Computed values

We ran PBEsol on NaIrTe2 (space group P63/mmc) (-1.5% biaxial strain in the (0001) plane) and found that its energy difference ΔE with respect to the unstrained lattice is 4.576 meV per atom and its mean in-plane normal stress in the tension-positive convention is -1.915 GPa.
When Zn₄SSeTe₂ (space group Cm) (-3% uniaxial strain parallel to [010]) is calculated with r2SCAN, the energy difference ΔE with respect to the unstrained lattice is 5.583 meV per atom and the uniaxial tensile stress (negative in compression) is -2.449 GPa.
We ran r2SCAN on Ga₂Al₂BP₅ (space group R3m) (biaxial ε_∥ = +1%, (101̄0) plane) and found that its energy difference ΔE with respect to the unstrained lattice is 2.391 meV per atom and its mean in-plane normal stress in the tension-positive convention is 2.026 GPa.
We ran r2SCAN on α-silver gallate (+1.5% uniaxial strain parallel to [11̄00]) and found that its energy difference ΔE with respect to the unstrained lattice is 1.715 meV per atom and its uniaxial tensile stress (negative in compression) is 3.195 GPa.